DFT results

crystal	space group	method	result
tetragonal Mg₆Pd₂Au	P4₂/mnm, no. 136	r2SCAN meta-GGA	bare conduction-electron plasma energy Ep 5.34 eV; lowest unscreened intraband plasma energy over electric-field directions 5.09 eV; lowest bulk plasmon energy 9.40 eV; plasmonic quality factor −ε1/ε2 at 633 nm 1.4; opaque-surface solar absorptance α_sol 21 %; luminous transmittance T_lum for a 10 nm thin film 33 %
orthorhombic Ba₂PdPtBi₄	Amm2, no. 38	r2SCAN+rVV10	bare conduction-electron plasma energy Ep 3.46 eV; lowest unscreened intraband plasma energy over electric-field directions 2.15 eV; lowest bulk plasmon energy 10.59 eV; plasmonic quality factor −ε1/ε2 at 633 nm 0.07; opaque-surface solar absorptance α_sol 46 %; luminous transmittance T_lum for a 10 nm thin film 35 %
trigonal TaCr₃Ga₂C₂	P3m1, no. 156	r2SCAN meta-GGA	bare conduction-electron plasma energy Ep 2.61 eV; lowest unscreened intraband plasma energy over electric-field directions 1.02 eV; lowest bulk plasmon energy 19.36 eV; opaque-surface solar absorptance α_sol 46 %; luminous transmittance T_lum for a 10 nm thin film 21 %; energy width ΔE of the hyperbolic window 0.00 eV
BaSr2Pt7B2	R-3m	r2SCAN meta-GGA	bare conduction-electron plasma energy Ep 3.15 eV; lowest unscreened intraband plasma energy over electric-field directions 2.63 eV; lowest bulk plasmon energy 12.39 eV; plasmonic quality factor −ε1/ε2 at 633 nm 0.35; opaque-surface solar absorptance α_sol 41 %; luminous transmittance T_lum for a 10 nm thin film 31 %
tetragonal Ni₃Pt₂Au	P4/mmm, no. 123	r2SCAN meta-GGA	bare conduction-electron plasma energy Ep 6.18 eV; lowest unscreened intraband plasma energy over electric-field directions 5.70 eV; plasmonic quality factor −ε1/ε2 at 633 nm 0.78; opaque-surface solar absorptance α_sol 27 %; luminous transmittance T_lum for a 10 nm thin film 23 %; energy width ΔE of the hyperbolic window 0.00 eV
tetragonal La₂IrAuC	P4/mmm, no. 123	r2SCAN meta-GGA	bare conduction-electron plasma energy Ep 4.54 eV; lowest unscreened intraband plasma energy over electric-field directions 4.27 eV; lowest bulk plasmon energy 8.25 eV; plasmonic quality factor −ε1/ε2 at 633 nm 0.31; opaque-surface solar absorptance α_sol 47 %; luminous transmittance T_lum for a 10 nm thin film 38 %
monoclinic Zr₂Rh₂Ge	C2/c, no. 15	r2SCAN meta-GGA	bare conduction-electron plasma energy Ep 2.59 eV; lowest unscreened intraband plasma energy over electric-field directions 2.20 eV; lowest bulk plasmon energy 16.52 eV; opaque-surface solar absorptance α_sol 42 %; luminous transmittance T_lum for a 10 nm thin film 22 %; energy width ΔE of the hyperbolic window 0.00 eV
tetragonal RhZn₂Al	I4/mmm, no. 139	r2SCAN meta-GGA	bare conduction-electron plasma energy Ep 5.97 eV; lowest unscreened intraband plasma energy over electric-field directions 4.45 eV; lowest bulk plasmon energy 15.94 eV; opaque-surface solar absorptance α_sol 46 %; luminous transmittance T_lum for a 10 nm thin film 32 %; energy width ΔE of the hyperbolic window 0.00 eV